Simulation summary

Ca3Pd4P4 [Immm] by r²SCAN -> free-carrier plasma frequency 3.72 eV, r.m.s. Fermi speed 4.60 ×10⁵ m/s, λ × ρ_0 17.0 ×10⁻¹⁶ Ω m², lowest plasma frequency ω_p 3.37 eV, ħω_p (max) 4.31 eV, product of resistivity and electron mean free path along the most favourable axis 12.8 ×10⁻¹⁶ Ω m²